Calculated properties

## Al4NP2As [Pmm2]
HLE17 results
remark: doubtful
harmonic mean of the directional hole effective masses: 0.460 m_0

## ZnHgPb2O6 [R3]
GGA-PBEsol results
transverse wave speed cT in a polycrystalline solid: 2.196 km/s
Debye temperature derived from elastic moduli: 310.2 K

## Zr4S3Se2Te3 [P3m1]
r2SCAN+rVV10 results
E_form: -1.3 eV/atom

## ZrPd3Au2 [Cmmm], biaxially strained by -2% in the (001) plane
MACE-MPA-0 (machine-learned potential) results
lowest optical-branch frequency at the BZ center (negative for an imaginary mode): 84.40 cm⁻¹

## K2HgSnSe4 [I-42m], under 4 GPa pressure
HSE results
theoretical minimum vertical band gap: 2.544 eV

## Ti4Mn [I4/m]
HSE results
theoretical band-gap energy: 0.0 eV

## lutetium niobate [C2/c], same cell size and shape as BiNbO4
HSE results
theoretical minimum vertical band gap: 5.145 eV

## L12 MnNi3 [Pm-3m], [001] axis strained by +2%, remaining dimensions unchanged
PET-OMat-S (machine-learned potential) results
strain energy: 3.288 meV/atom
uniaxial tensile stress (negative in compression): 4.618 GPa